Within r2SCAN+rVV10, the etch step Br2(g) → Br (on 1 O) + Br (on 1 Sn) (Br2 breaking its Br-Br bond) on clean rutile SnO2(110) surface (in-plane cell area of 1.29 nm²) (remark: may be too low, as electrons may enter the slab's coarsely sampled conduction band; sensitive to the slab's thickness) is found to have a TS bond distance of the Br–Br bond cleaved in the reaction of 3.05 angstrom.